amorphous SiO2 with 4.1 OH per nm², reaction O-[C4H12NSi]* + CoCp2 → O-Co(C5H5)* + [C4H12NSi]C5H5 (CoCp2 = bis(cyclopentadienyl)cobalt) at a full inhibitor layer of bis(dimethylamino)dimethylsilane (bound by SiMe2(NMe2)2 + H* → SiC4H12N* + C2H7N; 2.1 per nm²), less one molecule per cell,, 1.45 nm² cell
functional: optB88-vdW//r2SCAN+rVV10
remark: not checked against measurements; from a constrained structure, not a true saddle; one patch of a glass that a learned potential made; the reference layer relaxed to a lower form; the slab has a lower form
ETS − E(separated reactants): 2.37 eV
activation barrier relative to the adsorbed state: 3.31 eV

bare Ru(0001), reaction MoO2Cl2 → MoOCl* + O* + Cl* (in which further bonds part too), 1.01 nm² cell
functional: rev-vdW-DF2//r2SCAN+rVV10
remark: r2SCAN+rVV10 missed its lab check on barriers; a higher saddle may lie on the way; the saddle may be that of another motion
ETS − E(separated reactants): -2.52 eV

bare W(110), reaction [C5H14NSi]* + AlEt3 → Et* + [C5H14NSi]AlEt2* (AlEt3 = triethylaluminium) at a full inhibitor layer of (dimethylamino)trimethylsilane (bound by SiMe3(NMe2) → SiC5H14N* + ½ H2; 2.0 per nm²), 1.48 nm² cell
functional: optB88-vdW//r2SCAN+rVV10
remark: not checked against measurements
ETS − E(separated reactants): 1.22 eV
activation barrier relative to the adsorbed state: 1.98 eV
E(adsorbed products) − E(separated reactants): 0.19 eV

β-Si₃N₄(0001) surface with 6.0 OH groups and 6.0 NH groups per nm², etch step (*N)2SiF2 + HF(g) + NH3(g) → (*N)SiF3 + *NH + NH3(g) (HF breaking the Si-N back bond, with NH3 as the proton's relay; once the site has reacted with 1 HF; the site also has a dative bond to *NH2), 1.50 nm² cell
functional: RPBE//r2SCAN+rVV10
remark: r2SCAN+rVV10 missed its lab check on barriers; a higher saddle may lie on the way; a lower path may exist; the saddle covers only a later part of the step; the surface is metastable, as it has a lower form
relative TS energy (separated reactants = 0): 0.94 eV

amorphous Al₂O₃ with 7.2 OH/nm², reaction O-H* + hexyne → O-(hexyne·H)* (hexyne = 3-hexyne), 1.11 nm² cell
functional: ωB97M-V//r2SCAN+rVV10
remark: r2SCAN+rVV10 missed its lab check on barriers; a lower path may exist; one patch of a glass that a learned potential made; the slab has a lower form
ETS − E(separated reactants): 1.29 eV

bare (111) face of copper, reaction HfCp(NMe2)3 → C11H22HfN3* + H* (by C-H scission; HfCp(NMe2)3 = (cyclopentadienyl)tris(dimethylamido)hafnium) at a full inhibitor layer of hexafluoroacetylacetone (enol) (bound by Hhfac → C5HO2F6* + ½ H2; 2.7 per nm²), 1.48 nm² cell
functional: r2SCAN+rVV10
remark: not checked against measurements; an unconfirmed saddle; the inhibitors move aside, over an unknown barrier
ETS − E(separated reactants): 0.61 eV
activation barrier relative to the adsorbed state: 1.29 eV
shift of the transition-state energy by the inhibitor, inhibited less uninhibited surface, each at its best site: 1.25 eV

clean TiN(100), reaction [C6H5N]H* + HfCl4 → [C6H5N]HfCl3* + HCl at a full inhibitor layer of aniline (bound by aniline → C6H6N* + ½ H2; 4.5 per nm²), less one molecule per cell,, 1.78 nm² cell
functional: optB88-vdW//r2SCAN+rVV10
remark: not checked against measurements; from a constrained structure, not a true saddle; the products lie above the transition state
ETS − E(separated reactants): 0.53 eV

amorphous HfO₂ with 6.7 OH/nm², reaction O-H* + HfCp(NMe2)3 → O-Hf(C5H5)(NMe2)2* + HNMe2 (HfCp(NMe2)3 = (cyclopentadienyl)tris(dimethylamido)hafnium) at a full inhibitor layer of pyrrole (bound by pyrrole + OH* → C4H4N* + H2O; 3.3 per nm²), less one molecule per cell,, 1.19 nm² cell
functional: rev-vdW-DF2//r2SCAN+rVV10
remark: not checked against measurements; an unconfirmed saddle; one patch of a glass that a learned potential made
ETS − E(separated reactants): 0.45 eV
activation barrier relative to the adsorbed state: 1.68 eV
shift of the transition-state energy by the inhibitor, inhibited less uninhibited surface, each at its best site: 1.85 eV